Computed values

Within PBEsol, TaW2MoS8 (space group P-6m2) (remark: doubtful: it includes the strain energy of another functional's geometry) is found to have a formation energy of -0.98 eV/atom.
Within PBEsol, Sn3N4 (space group P31c) is found to have a formation energy of 0.20 eV/atom.
Within PET-MAD-S 1.6 (machine-learned potential), Ge2SbGaTe5 (space group P3m1) (remark: doubtful: it includes the strain energy of another functional's geometry) is found to have a formation energy of -0.11 eV/atom.
Within rev-vdW-DF2, Cu3GeO4 (space group Cm) is found to have a formation energy of -0.71 eV/atom.